Simulation summary

Within PBEsol, Mg$_{2}$HgO$_{3}$ (#166) is found to have an elastic tensor component C$_{13}$ of 59.20 GPa, an elastic tensor component C$_{33}$ of 389.3 GPa, an elastic tensor component C$_{44}$ of 5.78 GPa and a polycrystalline Poisson's ratio ν (Hill average) of 0.375. Within PBEsol, AuRhO$_{2}$ (#194) is found to have an elastic tensor component C$_{13}$ of 165.6 GPa, an elastic tensor component C$_{33}$ of 376.6 GPa, an elastic tensor component C$_{44}$ of 32.61 GPa, a polycrystalline Poisson's ratio ν (Hill average) of 0.381, a speed of sound (longitudinal, polycrystalline) of 4.844 km/s and a shear sound speed (polycrystalline) of 2.124 km/s. Within HSE06, HfNbC$_{2}$ (#160) is found to have an elastic tensor component C$_{13}$ of 131.6 GPa, an elastic tensor component C$_{33}$ of 638.3 GPa, an elastic tensor component C$_{44}$ of 67.02 GPa, a polycrystalline Poisson's ratio ν (Hill average) of 0.297, a speed of sound (longitudinal, polycrystalline) of 6.547 km/s and a shear sound speed (polycrystalline) of 3.520 km/s. Within PBEsol, MnFe$_{2}$ZnN (#123) is found to have an elastic tensor component C$_{13}$ of 131.7 GPa, an elastic tensor component C$_{33}$ of 477.9 GPa, an elastic tensor component C$_{44}$ of 107.5 GPa, a maximum local spin moment of 1.318 μB, a polycrystalline Poisson's ratio ν (Hill average) of 0.279 and a speed of sound (longitudinal, polycrystalline) of 6.943 km/s.